DFT results

| compound | symmetry | case | functional | theoretical widest gap in the density of states around E_F [eV] | theoretical gap between the highest occupied and lowest unoccupied levels [eV] | measured |
|---|---|---|---|---|---|---|
| stannite-type SnHgCu₂Se₄ | - | sulfur substitutional on selenium (SSe), 1 in 16 | PBE0 | 0.992 | 0.992 | undoped SnHgCu2Se4 (stannite, I-42m): band gap 0.17 eV (300 K, direct) |
| monoclinic AlScY₂O₆ | #12 | phosphorus substitutional on oxygen (PO) (3-fold site), 1 in 36 | DFT-PBEsol | 2.233 | 0.512 | - |